Simulation summary

We ran PBEsol on Nb$_{2}$Co$_{3}$Zn$_{2}$ (R-3m) (ferromagnetic) and found that its formation energy from the elements is -0.14 eV atom⁻¹.